Computed values

Si(111), with one H on each top Si atom, C atom (in C9H24HfN3; bonded to 3 H and N; one of 3 alike) of the adsorbed product of the step Si-H* + Hf(NEtMe)4 → Si-Hf(NEtMe)3* + HNEtMe, coverage 0.87 per nm² / r2SCAN ΔSCF on r2SCAN+rVV10 geometries (remark: its lab check passed, but had no case like this; the product may have lower forms) / C 1s binding energy (referenced to the vacuum level of the adsorbate-free surface, calibrated to one measured line): 290.64 eV
fluorite-type LuH$_{2}$, r2SCAN structure / HSE06 + Boltzmann transport with a constant relaxation time (remark: the same calculation in r2SCAN missed its lab check on Hall coefficients for a constant mean free path) / weak-field ordinary Hall coefficient at 295 K: 0.006 ×10⁻¹⁰ m³/C
breaking of the Si–O bond in the SiO$_{2}$ model compound Si(OSiH$_{3}$)$_{3}$-OH by ethanoic acid under aqueous conditions, 3 further explicit waters, etchant at 1 mol/L, associative path / LC-ωPBE-D3(BJ)/SMD//B3LYP-D4 (remark: this method missed its lab check) / Gibbs free energy of the reactant complex relative to the separated reactants at 25 °C: 15.8 kJ mol⁻¹ / Gibbs free energy of the first transition state (Si-O bond formation and H transfer) relative to the separated reactants at 25 °C: 60.7 kJ mol⁻¹ / free energy of the adduct intermediate relative to the isolated reactants at 25 °C: 55.0 kJ mol⁻¹ / G$_{rel}$(TS2) at 25 °C (Si–O bond rupture, isolated reactants = 0): 67.8 kJ mol⁻¹ / relative Gibbs energy of the post-reaction complex (25 °C, separated reactants as zero): 45.5 kJ mol⁻¹
amorphous oxide with a metal composition of In:Ga:Zn = 4:2:3, Zn atom (bonded to 4 O; 3.64 Å from the defect) at an O vacancy holding one H (charge -1; as H on metal; the missing O was bonded to 1 In, 1 Ga and 2 Zn; nearest metals In at 1.4 Å, In at 2.1 Å, In at 2.1 Å, Zn at 3.0 Å and Ga at 3.4 Å) / DFT (r2SCAN) (remark: such values missed their lab check; a learned potential made the glass; metals trap two of the electrons, and in HSE06 such forms are almost never as stable as charge +1; the sign means little, as η is near 1) / electric quadrupole interaction constant C_Q(⁶⁷Zn): 23.2 MHz / electric field gradient asymmetry parameter: 0.95
bare Ir(111), C atom (bonded to H and 2 C, and to Ir of the surface; one of 2 alike) of intact adsorbed pyrrole, coverage 0.98 per nm² / PBEsol ΔSCF on r2SCAN+rVV10 geometries (remark: not checked against measurements) / core-level C 1s binding-energy shift (relative to C bonded to H and 2 C in gaseous pyrrole, after adding the adsorbate-free surface's work function): 0.32 eV
an antiparallel bilayer of SnSe2 in AbC AcB stacking, sites lettered from the bottom, anions in capitals, doped by two symmetric gates, carriers at 300 K, atoms held fixed, steps are vacuum above minus below, each extrapolated to the plane midway between the outermost atoms / rev-vdW-DF2 with spin-orbit coupling (remark: the same calculation in r2SCAN+rVV10 missed its lab check) / ΔV at n$_{e}$ = 3×10¹³ cm⁻²: -5.5 mV
the second intermediate in the aqueous cleavage of the Si-N bond of Si(NH2)F2-NH2 (a cluster model of silicon nitride) by H3PO4, 3 further explicit waters, etchant at 1 mol/L, associative path; at this point: adduct / B3LYP-D4/C-PCM / r(Si–N_leaving): 1.723 angstrom / Si–O bond distance (new bond): 1.687 angstrom / angle between the newly formed bond and the leaving-group bond: 120 degrees
the gas-phase dissociative electron attachment e⁻ + nPrCOOH → CH2C(O)OH⁻ + C2H5, parent molecule: butyric acid / PBE0-D3(BJ)//ωB97X-D3(BJ) (remark: not checked against measurements) / thermochemical onset at 0 K: 1.84 eV
zinc-blende SiGe in F-43m, vacancy of Si, an ordered alloy, charge -3, spin 1/2, about C2v symmetry, nucleus: Si with 4 Ge at 2.41 to 2.47 Å, 2.47 Å from the atom with the most spin, mean of 2 alike / hybrid DFT (HSE06) / Voronoi spin population of the atom: 0.069 electrons / PAW-sphere s spin population of the atom: 0.006 electrons / integrated p spin density inside the atomic PAW sphere: 0.021 electrons / d-projected spin magnetization within the atom's PAW sphere: 0.002 electrons
amorphous oxide with a metal composition of In:Ga:Zn = 3:1:1, Zn atom (bonded to 4 O at 1.89 to 2.17 Å), defect-free, quenched sample 3 / r2SCAN with semicore states (remark: such values missed their lab check; a learned potential made the glass) / electric quadrupole interaction constant C_Q(⁶⁷Zn): 33.1 MHz
isolated neutral Co–La diatomic system, lowest electronic state found, head-on collision, by centre-of-mass energy / scalar-relativistic PBE0 (remark: not checked against measurements) / distance of closest approach at 1000 eV: 0.628 angstrom / distance of closest approach at 3000 eV: 0.4518 angstrom
amorphous In-Ga-Zn oxide (In:Ga:Zn = 1:1:2), Ga atom (bonded to 4 O at 1.83 to 1.89 Å), defect-free, quenched sample 5 / DFT (r2SCAN) (remark: such values missed their lab check; a learned potential made the glass) / ⁷¹Ga quadrupole coupling constant (C_Q): -20.8 MHz / electric field gradient asymmetry parameter: 0.48